compound; case; method; remark; Eb (positive if bound) vs. F_i at a depth of 8.0 Å in Si, at EF = Ev(Si) [eV]; binding energy with respect to the fluorine interstitial 8.0 Å deep in the silicon (positive when bound) for a Fermi level in the middle of the silicon band gap [eV]; energy cost of moving the bound F to an interstitial site 8.0 Å into the Si when the Fermi level lies at the Si conduction band minimum (CBM) [eV]
a Si dangling bond (backed by three Si) with added F near the interface of Al2O3 on Si(001); 0.6 Å into the Si from interface 2, the lower (001) face of Si against Al2O3; DFT (r2SCAN); "one site in one model; the site was built around H, so may be tight; a lower structure may be missing; not checked against measurements"; 2.77; 3.15; 2.89